Within r2SCAN+U, Sr4LaMn5O13 [P2/m, monoclinic] is found to have a lanthanum 5d occupation number per atom of 1.1, a band center ε_5d − E_VBM of occupied La states of -3.40 eV, a lanthanum 4f occupation number per atom of 0.2, a band center ε_4f − E_VBM of occupied La states of -2.41 eV, a manganese 3d occupation number per atom of 4.9 and a band center ε_3d − E_VBM of occupied Mn states of -3.88 eV.
Within r²SCAN, Co4AuSe8 [F-43m, cubic] is found to have a cobalt 3d occupation number per atom of 7.7, a band center ε_3d − EF of occupied Co states of -1.69 eV, a gold 5d occupation number per atom of 9.4, a band center ε_5d − EF of occupied Au states of -4.56 eV, a selenium 4p occupation number per atom of 4.4 and a band center ε_4p − EF of occupied Se states of -3.57 eV.
TaVCrRu [F-43m, cubic] was studied in r²SCAN, where its tantalum 5d occupation number per atom equals 3.9, its band center ε_5d − EF of occupied Ta states equals -3.11 eV, its vanadium 3d occupation number per atom equals 3.8, its band center ε_3d − EF of occupied V states equals -2.34 eV, its chromium 3d occupation number per atom equals 5.3 and its band center ε_3d − EF of occupied Cr states equals -1.77 eV.
Within r2SCAN+U+rVV10, K2CuMnBr6 [I4/m, tetragonal] is found to have a potassium 3p occupation number per atom of 6.0, a band center ε_3p − E_VBM of occupied K states of -12.94 eV, a copper 3d occupation number per atom of 9.5, a band center ε_3d − E_VBM of occupied Cu states of -2.43 eV, a manganese 3d occupation number per atom of 5.2 and a band center ε_3d − E_VBM of occupied Mn states of -3.87 eV.
Within r2SCAN+rVV10, Tl5In2GaSe8 [P-42m] is found to have a gallium 4s occupation number per atom of 1.0, a band center ε_4s − E_VBM of occupied Ga states of -7.03 eV, a gallium 4p occupation number per atom of 1.7, a selenium 4p occupation number per atom of 4.5 and a band center ε_4p − E_VBM of occupied Se states of -2.44 eV.
Cs3Cd2SnCl9 [P-3m1] was studied in r2SCAN+rVV10, where its tin 5p occupation number per atom equals 1.4, its chlorine 3p occupation number per atom equals 5.7 and its band center ε_3p − E_VBM of occupied Cl states equals -2.83 eV.
Within r²SCAN, Ni6GeSi [P4/mmm, tetragonal] is found to have a nickel 3d occupation number per atom of 8.9, a band center ε_3d − EF of occupied Ni states of -2.08 eV, a germanium 4s occupation number per atom of 1.5, a band center ε_4s − EF of occupied Ge states of -10.17 eV, a germanium 4p occupation number per atom of 3.2 and a band center ε_4p − EF of occupied Ge states of -4.92 eV.
C12H10Cl2CuN2O5 [P-1, triclinic] was studied in r2SCAN+rVV10, where its nitrogen 2p occupation number per atom equals 3.5, its band center ε_2p − E_VBM of occupied N states equals -5.13 eV, its hydrogen 1s occupation number per atom equals 0.5, its band center ε_1s − E_VBM of occupied H states equals -6.71 eV, its copper 3d occupation number per atom equals 9.3 and its band center ε_3d − E_VBM of occupied Cu states equals -2.23 eV.